Computed values

Ti2ZnSn (Pmmm) by GGA-PBEsol => cell length a 2.924 angstrom, unit-cell parameter b 4.017 angstrom, length of lattice vector c 5.688 angstrom, density 6.954 g/cm^3, nearest-neighbor distance averaged over all atoms 2.758 angstrom, shortest interatomic contact 2.682 angstrom
HfTi2MoN2 (C2) by rSCAN (remark: doubtful: it includes the strain energy of another functional's geometry) => Ti3MoN2–Hf3MoN2 mixing energy (Imm2 endmembers as reference) 2.022 meV/atom
ordered Sn0.25Si0.75(11-20) surface (R3m), hydrogen-terminated film, 12.2 Å thick by GGA-PBE => γ (relative to bulk and molecular H2) 0.076 J/m^2
Ti4CN3 (C2/m) by PET-OMat-S (machine-learned potential) => ΔEf -1.58 eV per atom
BaScO2I (C2/c), Se dopant on an I site, 1/6 substitution by GGA-PBEsol (remark: doubtful) => highest spin moment of any atom 0.649 μB
Sb2SeTe2 (P21/m) by GGA-PBE => direction-averaged hole mass mh (harmonic mean) 0.194 m_e, polycrystalline shear modulus in the Voigt-Reuss-Hill approximation 10.15 GPa, Young's modulus (Voigt–Reuss–Hill average) 24.56 GPa, ν_VRH 0.210, polycrystalline P-wave velocity 2.185 km s⁻¹, aggregate shear-wave velocity VS 1.324 km s⁻¹
ordered Hf0.5Zr0.5O2 (P21/m) by GGA-PBE => calculated bandgap 4.26 eV
AuCuSn2 (Imm2), (010) surface, 15.7 Å film by GGA-PBEsol => nearest-neighbor distance averaged over all atoms 2.628 angstrom, slab thickness between the outermost nuclei 15.43 angstrom, shortest interatomic contact 2.460 angstrom
TaWN2(11-20) surface (P3m1), 4.5 Å thick by r²SCAN (remark: doubtful: it includes the strain energy of another functional's geometry) => surface energy σ 1.36 J/m^2
AlIn (P4/mmm) by GGA-PBE => volume 22.3 Å3/atom
rocksalt lanthanum monoxide (Fm-3m), F dopant on an O site, 1/16 substitution by GGA-PBEsol => density of states within about 0.4 eV of the Fermi energy 0.455 states/eV per atom
CuAlSe2 (copper aluminium diselenide) (Amm2), 2D slab, 2L by GGA-PBE => calculated bandgap 0.00 eV [measured: bulk CuAlSe2 (chalcopyrite, I-42d): band gap 2.7 eV (direct)]
VNbCN (P3m1) by GGA-PBE => ΔEf -0.64 eV per atom
MgZnSe2 (R3m) by r²SCAN => direction-averaged hole mass mh (harmonic mean) 0.379 m_e
LiCo3Fe3Ge4 (R3m) by rSCAN => total magnetic moment per atom 0.91 μ_B/atom
InGaSeTe, Ge dopant on a Ga site in a sheet, 1/9 substitution by GGA-PBEsol (remark: doubtful) => work function 4.57 eV